* wurtzite GaN (P63mc), Cu on Ga's site, charge 0, spin 1, about Cs symmetry, nucleus: Ga with 4 N at 1.94 to 1.96 Å, 3.23 Å from the atom with the most spin: r2SCAN on HSE06 geometries (remark: the sign means little, as η is near 1) C_Q(⁶⁹Ga) 4.78 MHz
* beta-Ga2O3, P substituting for O (PO), charge 0, spin 1/2, on the O site with 3 Ga at a mean 1.91 Å, about Cs symmetry, nucleus: Ga with 4 O at 1.84 to 1.87 Å, 3.06 Å from the atom with the most spin, mean of 2 alike: HSE06 hybrid DFT (remark: this charge is never the stable one) C_Q(⁶⁹Ga) 18.3 MHz, electric field gradient asymmetry parameter 0.44, ∫(ρ↑ − ρ↓) dV over the atom's Voronoi cell 0.010 electrons, atomic s spin population ρ_s (PAW sphere) -0.002 electrons, site-projected net spin of p character (PAW sphere) -0.002 electrons, N_d↑ − N_d↓ in the atom's PAW sphere 0.002 electrons